First-principles data

## In4Ga2PAs5 (space group Cm)
SCAN results
remark: doubtful: it includes the strain energy of another functional's geometry
ΔH_f: -0.32 eV atom⁻¹